1. Li₂FeBO₄ (I2₁2₁2₁): r²SCAN+U mean atomic volume 9.2 Å³/atom